Hf<sub>2</sub>Ta<sub>2</sub>Rh (I4/mmm, no. 139); r²SCAN; surface energy for the energetically favored orientation and termination 1.72 J/m²; electron work function for the energetically most favorable surface orientation and termination 3.48 eV
Ba<sub>2</sub>CuO<sub>3</sub> (Immm, no. 71); r2SCAN+rVV10; surface energy for the energetically favored orientation and termination 0.61 J/m²
Nb<sub>4</sub>AlC<sub>3</sub> (P6<sub>3</sub>/mmc, no. 194); r²SCAN; surface energy for the energetically favored orientation and termination 2.11 J/m²; electron work function for the energetically most favorable surface orientation and termination 3.88 eV
rock-salt ScSb (Fm-3m, no. 225); r2SCAN+rVV10; surface energy for the energetically favored orientation and termination 0.75 J/m²; electron work function for the energetically most favorable surface orientation and termination 4.33 eV
LaRuGe (P4/nmm, no. 129); r²SCAN; surface energy for the energetically favored orientation and termination 0.42 J/m²; electron work function for the energetically most favorable surface orientation and termination 2.22 eV
MoTe2 (P21/m); r2SCAN+rVV10; surface energy for the energetically favored orientation and termination 0.18 J/m²; electron work function for the energetically most favorable surface orientation and termination 4.75 eV
HfNb<sub>2</sub>C<sub>2</sub> (R-3m, no. 166); r²SCAN; surface energy for the energetically favored orientation and termination 2.20 J/m²; electron work function for the energetically most favorable surface orientation and termination 4.08 eV
Y<sub>3</sub>IrGa<sub>3</sub>Ge<sub>2</sub> (P-62m, no. 189); r²SCAN; surface energy for the energetically favored orientation and termination 0.93 J/m²; electron work function for the energetically most favorable surface orientation and termination 4.07 eV
GdNiSb<sub>2</sub> (P4/nmm, no. 129); r²SCAN; surface energy for the energetically favored orientation and termination 0.76 J/m²
BaNi<sub>2</sub>Sn<sub>2</sub> (P4/nmm, no. 129); r²SCAN; surface energy for the energetically favored orientation and termination 0.42 J/m²; electron work function for the energetically most favorable surface orientation and termination 1.80 eV
η-Ti<sub>3</sub>NiAl<sub>2</sub>N; r²SCAN; surface energy for the energetically favored orientation and termination 2.01 J/m²; electron work function for the energetically most favorable surface orientation and termination 4.36 eV
ZrCu<sub>6</sub>Si<sub>2</sub> (P4/mmm, no. 123); r²SCAN; surface energy for the energetically favored orientation and termination 1.49 J/m²; electron work function for the energetically most favorable surface orientation and termination 4.66 eV
La<sub>3</sub>O<sub>3</sub>Se (R-3, no. 148); r2SCAN+rVV10; surface energy for the energetically favored orientation and termination 0.69 J/m²
Pd<sub>2</sub>CuAl<sub>4</sub> (P4/mmm, no. 123); r2SCAN+rVV10; surface energy for the energetically favored orientation and termination 1.45 J/m²
Fe<sub>8</sub>Co (I4/mmm, no. 139); r²SCAN; surface energy for the energetically favored orientation and termination 2.53 J/m²; electron work function for the energetically most favorable surface orientation and termination 4.91 eV
LiSc<sub>2</sub>Au<sub>3</sub> (P-3m1, no. 164); r²SCAN; surface energy for the energetically favored orientation and termination 0.69 J/m²; electron work function for the energetically most favorable surface orientation and termination 2.81 eV